{"compound": "Mg3Al4", "space_group": "C2/m", "system": "-1% biaxial strain in the (001) plane", "method": "EAM (force field)", "remark": "doubtful: it relaxed to a cell whose proportions differ from the given one's by over 8%", "energy relative to the unstrained cell [meV/atom]": 0.950, "mean in-plane stress, positive in tension [GPa]": -0.810}
{"compound": "CaO₃Zr", "space_group": "#8", "system": "-0.8% biaxial strain in the (010) plane", "method": "rigid-ion Morse (force field)", "remark": "doubtful: it relaxed to a cell whose proportions differ from the given one's by over 8%", "energy relative to the unstrained cell [meV/atom]": 1.174, "mean in-plane stress, positive in tension [GPa]": -1.767}
{"compound": "Ga₅Lu₃Ni", "space_group": "#189", "system": "+1% uniaxial strain along [0001]", "method": "MACE-MPA-0 (machine-learned potential)", "energy relative to the unstrained cell [meV/atom]": 0.686, "uniaxial stress, positive in tension [GPa]": 1.196}
{"compound": "Nb", "system": "+2% biaxial strain in the (001) plane", "method": "DFT-PBEsol", "remark": "doubtful", "energy relative to the unstrained cell [meV/atom]": 9.643}
{"compound": "ordered Zn₀.₅Hg₀.₅S₀.₅Te₀.₅", "space_group": "#25", "system": "+3% shear strain between [100] and [001]", "method": "DFT (LDA)", "energy relative to the unstrained cell [meV/atom]": 2.126, "shear stress [GPa]": 0.896}
{"compound": "Ag₈AlCu₇", "space_group": "#156", "system": "+0.75% uniaxial strain along [11-20]", "method": "EAM (force field)", "energy relative to the unstrained cell [meV/atom]": 0.233, "uniaxial stress, positive in tension [GPa]": 0.648}
{"compound": "BaMnSb2", "space_group": "I4/mmm", "system": "-0.5% biaxial strain in the (001) plane", "method": "PET-OMat-S (machine-learned potential)", "energy relative to the unstrained cell [meV/atom]": 0.213, "mean in-plane stress, positive in tension [GPa]": -0.213}
{"compound": "AlGa₂Sb₃", "space_group": "#156", "system": "+1.6% biaxial strain in the (0001) plane, other dimensions held", "method": "DFT-PBE", "energy relative to the unstrained cell [meV/atom]": 4.857, "mean in-plane stress, positive in tension [GPa]": 1.663}
{"compound": "Pt3NiAl4", "space_group": "R3", "system": "+1% biaxial strain in the (0001) plane, other dimensions held", "method": "EAM (force field)", "energy relative to the unstrained cell [meV/atom]": 2.646, "mean in-plane stress, positive in tension [GPa]": 2.798}
{"compound": "ordered Ga₀.₅Al₀.₅P₀.₅Sb₀.₅", "space_group": "#160", "system": "+2% biaxial strain in the (0001) plane, other dimensions held", "method": "MACE-MPA-0 (machine-learned potential)", "energy relative to the unstrained cell [meV/atom]": 9.152, "mean in-plane stress, positive in tension [GPa]": 2.830}
{"compound": "S₂ScTl", "space_group": "#194", "system": "-2% biaxial strain in the (10-10) plane", "method": "DFT (LDA)", "energy relative to the unstrained cell [meV/atom]": 7.242, "mean in-plane stress, positive in tension [GPa]": -2.758}
{"compound": "GeRb₂S₃", "space_group": "#12", "system": "-1% biaxial strain in the (100) plane", "method": "MACE-MPA-0+D3(BJ) (machine-learned potential)", "energy relative to the unstrained cell [meV/atom]": 0.731, "mean in-plane stress, positive in tension [GPa]": -0.393}
{"compound": "CrB-type BV", "space_group": "#63", "system": "+1.5% biaxial strain in the (001) plane", "method": "PET-OMat-S (machine-learned potential)", "energy relative to the unstrained cell [meV/atom]": 7.898, "mean in-plane stress, positive in tension [GPa]": 8.960}
{"compound": "ordered Mg₀.₅Zn₀.₅O", "space_group": "#115", "system": "-0.5% biaxial strain in the (001) plane", "method": "PET-MAD-S 1.6 (machine-learned potential)", "energy relative to the unstrained cell [meV/atom]": 0.176, "mean in-plane stress, positive in tension [GPa]": -0.494}
{"compound": "ordered Ga₀.₃₇₅Al₀.₆₂₅N", "space_group": "#8", "system": "-1% biaxial strain in the (001) plane", "method": "MACE-MPA-0 (machine-learned potential)", "energy relative to the unstrained cell [meV/atom]": 2.461, "mean in-plane stress, positive in tension [GPa]": -3.596}
{"compound": "ISSb", "space_group": "#62", "system": "+1.5% uniaxial strain along [001]", "method": "PET-OMAD-S+D3(BJ) (machine-learned potential)", "energy relative to the unstrained cell [meV/atom]": 0.527, "uniaxial stress, positive in tension [GPa]": 0.427}
{"compound": "PdNiGeSi", "space_group": "P4mm", "system": "-1.6% biaxial strain in the (100) plane", "method": "PET-OMat-S (machine-learned potential)", "energy relative to the unstrained cell [meV/atom]": 2.396, "mean in-plane stress, positive in tension [GPa]": -1.857}
{"compound": "ordered In₀.₅Al₀.₅P₀.₅As₀.₅", "space_group": "#160", "system": "+1% biaxial strain in the (0001) plane", "method": "DFT-PBEsol", "energy relative to the unstrained cell [meV/atom]": 2.107, "mean in-plane stress, positive in tension [GPa]": 1.385}
{"compound": "HfO₄Sn", "space_group": "#65", "system": "-0.8% biaxial strain in the (100) plane", "method": "DFT (LDA)", "energy relative to the unstrained cell [meV/atom]": 2.911, "mean in-plane stress, positive in tension [GPa]": -4.689}
{"compound": "AgAuSn₃", "space_group": "#5", "system": "+4.5% uniaxial strain along [100], other dimensions held", "method": "DFT-r2SCAN", "remark": "doubtful", "energy relative to the unstrained cell [meV/atom]": 11.24}
{"compound": "GePd₃Y", "space_group": "#99", "system": "+2% biaxial strain in the (001) plane", "method": "PET-MAD-S 1.6 (machine-learned potential)", "energy relative to the unstrained cell [meV/atom]": 5.360, "mean in-plane stress, positive in tension [GPa]": 2.264}
{"compound": "4H-Ge", "system": "+1.5% biaxial strain in the (10-10) plane", "method": "PET-MAD-S 1.6 (machine-learned potential)", "energy relative to the unstrained cell [meV/atom]": 4.383, "mean in-plane stress, positive in tension [GPa]": 1.914}
{"compound": "LaNaO₆Zr₂", "space_group": "#51", "system": "+3.6% biaxial strain in the (010) plane", "method": "DFT-r2SCAN", "energy relative to the unstrained cell [meV/atom]": 33.28, "mean in-plane stress, positive in tension [GPa]": 10.60}
{"compound": "Ca₂HN", "space_group": "#164", "system": "+4.5% shear strain between [11-20] and [1-100]", "method": "PET-OMAD-S (machine-learned potential)", "energy relative to the unstrained cell [meV/atom]": 4.165, "shear stress [GPa]": 1.916}